First-principles data

Q: What does r²SCAN give for Sc2Pd8As in P4/mmm?
A: The bulk elastic modulus is 161 GPa.

Task: estimate the r²SCAN result for Ca3UPu2N6 in C2/m.
Answer: magnitude of the U spin magnetic moment with spin-orbit coupling 0.91 μ_B, magnitude of the Pu spin magnetic moment with spin-orbit coupling 3.81 μ_B and net spin moment with SOC 9.62 μB per formula unit

Task: estimate the r²SCAN result for SrPtIn4 in Pmma.
Answer: formation energy per atom -0.56 eV atom⁻¹

Task: estimate the r2SCAN+rVV10 result for Y2PCl2 in P-3m1.
Answer: d_NN(Y–P) 2.74 Å and d_NN(Y–Cl) 2.79 Å

Task: estimate the r²SCAN result for double perovskite Sr2CaIrO6.
Answer: per-atom electron population of the occupied Ir(5d) states 6.0, occupied Ir 5d band center relative to the valence band maximum -5.07 eV, per-atom electron population of the occupied O(2p) states 5.1 and occupied O 2p band center relative to the valence band maximum -2.57 eV

Q: What does r²SCAN give for TbZnB5O10 in P2_1/c (remark: 4f levels left out)?
A: The theoretical lowest direct bandgap is 6.04 eV.

Q: What does r²SCAN give for Cr3FePd12 in P4/mmm?
A: The average Bader charge of Cr is 1.02 e, the average Bader charge of Fe is 0.87 e and the average Bader charge of Pd is -0.33 e.

Task: estimate the r2SCAN+rVV10 result for C13H7F4N in Pc.
Answer: conduction-band effective mass at 3° from the a axis 2.7 m0, electron effective mass at 3° from the normal to the ab plane 10 m0 and electron effective mass along the b axis 12 m0